Calculated properties

1. Hg$_{3}$Sb$_{2}$AsP$_{3}$ (space group No. 8): r²SCAN+D3(BJ) (remark: doubtful: the gap is so narrow that the bands may be crossed or inverted) calculated bandgap energy 0.10 eV
2. Sn$_{4}$GeTe$_{5}$ (space group No. 79): DD-RSH-CAM calculated bandgap energy 0.54 eV
3. Re2SSe3 (space group P-3m1): HISS+SOC calculated bandgap energy 0.00 eV
4. Al₄S₂SeTe (space group R3m): DD-r²SCANH calculated bandgap energy 1.63 eV
5. La$_{2}$W$_{4}$SiGe$_{3}$C$_{2}$ (space group No. 107): DFT-HSE06 calculated bandgap energy 0.00 eV
6. Y$_{2}$Sc$_{2}$AlN$_{5}$ (space group No. 160), uniaxial [1-100] strain of +1%: DFT-HSE06 calculated bandgap energy 1.10 eV
7. α-Bi2O3 (space group P21/c), +1.6% biaxial strain in the (001) plane: B3LYP calculated bandgap energy 3.83 eV [experiment: unstrained Bi2O3 (P21/c): band gap = 2.8 eV (approximate)]
8. AgInZrSe$_{3}$ (space group No. 11): HSE12 calculated bandgap energy 1.19 eV
9. AgBC4P2N2 (space group Cmm2): DFT-r2SCAN calculated bandgap energy 3.54 eV
10. RhCu (space group No. 123): r²SCAN+SOC calculated bandgap energy 0.00 eV
11. Ag$_{2}$ZnSiS$_{2}$Te$_{2}$ (space group No. 5): TASK calculated bandgap energy 1.87 eV
12. In$_{6}$P$_{4}$SbAs (space group No. 8): DFT-HSE06 calculated bandgap energy 0.40 eV